model SiOCH: methylated a-SiO2, 2.8 Si-CH3 nm⁻², 1.4 OH nm⁻², reaction O-H* + HfCl4 → O-HfCl3* + HCl at a full inhibitor layer of acetic acid (bound by AcOH + OH* → C2H3O2* + H2O; 0.7 per nm²), 1.45 nm² cell, gas at 10 Pa | transition-state theory on HSE06-D3(BJ)//r2SCAN+rVV10 (remark: not checked against measurements; one patch of a glass that a learned potential made; the slab may have a lower form; with estimated vibrations) | log10 of net reaction events per site per second at 150 °C, disregarding competing reactions: -2.3 | log10 of net reaction events per site per second at 250 °C, disregarding competing reactions: -1.3 | log10 of net reaction events per site per second at 350 °C, disregarding competing reactions: -1.1